Relaxed structures from a DFT study of an ordered monolayer of the carboxylic acid C12H22O2 (R-COOH → RCOO* + H*, R = undec-10-enyl, H* on a surface anion) on bare AlN(10-10)

They can include metastable forms, forms that only their symmetry keeps from distorting, and reference structures, such as a clean host or a free molecule. Many lattices were held, and may come from another functional. Learned potentials proposed many of the starting structures, and made any amorphous part.

A slab (40 Al, 24 C, 44 H, 40 N and 4 O atoms), relaxed in rev-vdW-DF2 with the first 40 atoms held:
152
Lattice="-1.9475 10.235 0 -7.8182 1.4622 0 0 0 42" pbc="T T F"
N -2.256 0.931 1
N -7.336 3.856 1
N -4.598 5.318 1
N -1.861 6.78 1
N -6.941 9.704 1
Al -6.512 2.313 1.201
Al -3.774 3.775 1.201
Al -1.037 5.237 1.201
Al -6.117 8.161 1.201
Al -3.379 9.623 1.201
Al -1.162 2.178 1.763
N -4.794 2.39 1.84
N -2.057 3.852 1.84
Al -6.243 5.102 1.763
Al -3.505 6.564 1.763
N -7.137 6.777 1.84
N -4.399 8.239 1.84
Al -8.585 9.489 1.763
Al -5.847 10.951 1.763
N -9.48 11.163 1.84
N -0.898 1.683 3.64
N -5.979 4.608 3.64
N -3.241 6.07 3.64
N -8.321 8.994 3.64
N -5.583 10.456 3.64
Al -0.01 0.019 3.68
Al -5.09 2.944 3.68
Al -2.352 4.406 3.68
Al -7.433 7.33 3.68
Al -4.695 8.792 3.68
Al -2.541 1.465 4.512
N -6.175 1.681 4.535
N -3.437 3.143 4.535
Al -7.621 4.389 4.512
Al -4.884 5.851 4.512
N -8.517 6.067 4.535
Al -2.146 7.314 4.512
N -5.78 7.529 4.535
N -3.042 8.991 4.535
Al -7.226 10.238 4.512
N -2.272 0.943 6.322
Al -3.714 3.666 6.34
N -7.344 3.884 6.348
N -4.604 5.343 6.323
N -1.856 6.807 6.339
Al -6.07 8.059 6.344
N -6.973 9.726 6.335
Al -6.454 2.192 6.356
Al -8.789 6.588 6.353
Al -3.313 9.504 6.354
Al -3.927 0.74 7.208
Al -1.184 2.18 7.216
N -4.799 2.427 7.232
N -2.07 3.861 7.232
Al -6.239 5.144 7.216
Al -3.508 6.597 7.21
N -4.428 8.253 7.223
N -7.145 6.815 7.265
Al -8.604 9.524 7.282
N -9.497 11.195 7.253
Al -2.292 4.409 9.043
N -3.214 6.059 8.997
Al -4.649 8.808 9.031
N -5.603 10.444 8.994
N -0.913 1.651 9.059
Al -5.123 2.887 9.055
N -5.929 4.609 9.061
Al -7.475 7.309 9.102
Al -9.757 11.663 9.142
N -8.321 8.997 9.153
Al -7.657 4.46 9.684
Al -2.572 1.428 9.868
N -6.176 1.702 9.931
N -3.416 3.12 9.875
Al -4.834 5.881 9.867
N -8.496 6.014 9.905
Al -2.231 7.389 9.921
N -5.761 7.502 9.9
N -3.073 8.987 9.905
Al -7.245 10.354 9.926
H -3.599 3.362 10.859
H -5.901 7.813 10.872
O -4.297 5.536 11.615
O -6.517 9.901 11.634
O -2.723 0.982 11.652
O -2.316 6.636 11.663
C -3.142 5.797 12.142
C -5.415 10.299 12.155
H -1.119 4.056 12.355
H -3.048 9.078 12.572
C -1.304 4.539 13.331
H -8.448 6.876 13.35
C -2.761 5.021 13.375
C -4.942 9.655 13.427
H -7.205 3.951 13.468
H -3.46 4.175 13.471
H -5.432 8.669 13.509
C -3.415 9.533 13.509
H -1.016 0.306 13.55
H -9.058 9.282 13.799
H -2.925 5.671 14.257
H -5.336 10.258 14.269
H -1.671 2.724 14.449
C -7.352 4.521 14.408
H -6.651 5.378 14.355
C -0.971 3.582 14.471
H -5.331 2.602 14.671
H -3.57 7.768 14.743
C -2.984 8.709 14.72
C -9.312 9.821 14.73
H -8.711 10.751 14.713
H -7.264 7.941 15.027
H -1.137 4.086 15.446
H -7.67 2.767 15.64
C -5.538 3.163 15.605
C -6.99 3.64 15.604
H -4.867 4.045 15.591
H -3.244 9.244 15.655
C -7.468 8.518 15.95
C -8.925 8.976 15.946
H -6.805 9.404 15.907
H -3.406 1.358 16.001
H -1.764 6.623 15.997
H -5.481 6.529 16.281
H -7.179 4.206 16.539
H -5.796 1.375 16.809
C -5.186 2.298 16.817
H -3.111 2.879 16.848
C -3.701 1.945 16.892
H -9.13 9.551 16.871
H -4.98 8.076 16.971
C -5.639 7.204 17.144
H -7.769 6.801 17.239
C -7.093 7.676 17.17
H -5.471 2.843 17.739
H -7.268 8.27 18.09
C -3.314 1.173 18.161
H -1.246 1.94 18.179
H -3.058 6.962 18.157
H -5.753 10.417 18.18
C -1.83 1.019 18.312
C -3.741 6.15 18.438
C -5.199 6.499 18.434
H -5.807 5.592 18.607
C -3.135 10.117 18.589
H -3.677 9.179 18.739
H -2.048 10.083 18.692
H -2.146 4.784 18.751
C -3.224 4.961 18.756
H -3.707 1.729 19.036
H -3.863 4.123 19.051
H -5.409 7.179 19.285

A slab (40 Al, 24 C, 44 H, 40 N and 4 O atoms), relaxed in rev-vdW-DF2 with the first 40 atoms held:
152
Lattice="-13.2937 -1.4621 0 -0.3952 -5.8486 0 0 0 42" pbc="T T F"
N -5.389 -6.379 1
N -13.207 -4.917 1
N -2.651 -4.917 1
N -10.469 -3.455 1
N -7.731 -1.993 1
Al -12.383 -6.46 1.201
Al -9.645 -4.998 1.201
Al -6.907 -3.536 1.201
Al -4.17 -2.074 1.201
Al -1.432 -0.612 1.201
N -10.665 -6.383 1.84
Al -4.295 -5.133 1.763
N -7.927 -4.92 1.84
Al -12.113 -3.671 1.763
Al -1.557 -3.671 1.763
N -5.19 -3.458 1.84
Al -9.376 -2.209 1.763
N -13.008 -1.996 1.84
N -2.452 -1.996 1.84
Al -6.638 -0.747 1.763
N -4.031 -5.627 3.64
N -11.849 -4.165 3.64
N -1.293 -4.165 3.64
N -9.112 -2.703 3.64
N -6.374 -1.241 3.64
Al -10.961 -5.829 3.68
Al -0.405 -5.829 3.68
Al -8.223 -4.367 3.68
Al -5.485 -2.905 3.68
Al -2.747 -1.443 3.68
N -12.045 -7.092 4.535
Al -5.674 -5.846 4.512
N -9.308 -5.63 4.535
Al -2.936 -4.384 4.512
N -6.57 -4.168 4.535
Al -10.754 -2.921 4.512
Al -0.198 -2.921 4.512
N -3.832 -2.706 4.535
Al -8.017 -1.459 4.512
N -1.094 -1.244 4.535
Al -12.329 -6.566 6.342
N -5.398 -6.348 6.325
N -13.227 -4.893 6.333
N -2.652 -4.895 6.334
N -10.484 -3.445 6.324
Al -4.109 -2.178 6.342
Al -1.372 -0.728 6.349
Al -9.581 -5.121 6.354
Al -6.847 -3.646 6.359
N -7.741 -1.962 6.351
Al -7.033 -6.543 7.231
N -10.686 -6.38 7.235
Al -4.306 -5.096 7.215
Al -12.135 -3.64 7.213
N -5.194 -3.415 7.238
Al -9.397 -2.207 7.222
N -13.019 -1.956 7.244
N -2.468 -1.987 7.234
N -7.948 -4.883 7.253
Al -1.566 -3.653 7.255
Al -10.92 -5.83 9.042
N -4.023 -5.641 8.995
N -11.849 -4.182 8.996
Al -2.696 -1.447 9.042
Al -8.195 -4.397 9.144
N -1.28 -4.164 9.12
Al -5.516 -2.934 9.065
N -9.13 -2.728 9.076
N -6.333 -1.222 9.081
Al -0.052 -0.017 9.073
Al -8.064 -1.359 9.706
N -12.032 -7.124 9.89
N -9.316 -5.657 9.915
Al -5.684 -5.708 9.882
Al -2.951 -4.434 9.913
N -6.566 -4.138 9.917
Al -10.788 -2.953 9.888
N -3.803 -2.751 9.888
Al -0.21 -2.811 9.894
N -1.105 -1.243 9.91
H -12.21 -6.843 10.864
H -4 -2.459 10.854
O -5.029 -6.199 11.569
O -12.811 -4.702 11.613
O -3.101 -5.018 11.688
O -10.91 -3.469 11.666
C -3.883 -5.958 12.087
C -11.688 -4.376 12.137
H -2.137 -1.56 12.675
H -4.542 -2.527 12.786
H -10.375 -5.775 12.898
C -2.999 -1.049 13.156
H -12.841 -6.54 13.254
C -11.19 -5.153 13.325
C -4.055 -2.039 13.648
H -6.832 -2.434 13.703
C -12.251 -6.002 14.018
H -10.691 -4.452 14.017
H -2.565 -0.462 13.983
H -5.828 -6.268 14.076
H -3.553 -2.845 14.207
H -1.756 -4.613 14.319
H -13.47 -4.239 14.383
C -5.129 -1.386 14.523
H -11.754 -6.774 14.63
C -6.378 -2.251 14.697
H -9.207 -2.483 14.804
C -13.195 -5.179 14.902
H -6.093 -3.248 15.088
H -8.039 -6.44 15.267
C -1.177 -4.48 15.253
H -4.699 -1.146 15.515
H -0.916 -5.5 15.603
H -3.947 -4.556 15.582
C -7.404 -1.611 15.631
H -12.663 -4.876 15.825
C -8.7 -2.407 15.787
H -2.248 -2.754 16.022
H -8.462 -3.446 16.092
H -11.545 -2.583 16.129
C -2.051 -3.806 16.309
H -10.287 -6.598 16.521
C -3.373 -4.543 16.528
H -6.946 -1.471 16.631
H -3.157 -5.604 16.763
C -9.643 -1.788 16.819
H -6.132 -4.768 16.934
C -10.929 -2.581 17.047
H -10.673 -3.639 17.248
H -1.494 -3.75 17.264
H -4.503 -2.905 17.39
C -4.247 -3.955 17.635
H -9.101 -1.693 17.78
C -5.53 -4.757 17.861
H -12.43 -6.829 18.031
H -5.264 -5.813 18.066
C -11.757 -2.035 18.219
C -12.988 -2.842 18.503
H -1.506 -5.657 18.616
H -12.835 -3.928 18.578
H -3.67 -3.918 18.58
C -0.922 -0.884 18.673
H -6.696 -3.183 18.818
H -1.779 -1.526 18.886
C -6.389 -4.227 19.018
H -11.112 -2.031 19.121
H -9.085 -3.565 19.204
C -7.6 -5.073 19.272
C -8.857 -4.627 19.331
H -7.408 -6.146 19.413
H -9.699 -5.296 19.523
H -5.763 -4.203 19.932
